DFT results

zinc blende carborundum, C-site Se, defect charge +1, spin magnetic moment 1 μ_B | HSE06 | selenium–silicon distance for the 4 closest silicon neighbors: 2.25 Å | force constant k of the Se–Si stretch (4 nearest Si atoms): 10.3 eV/Å²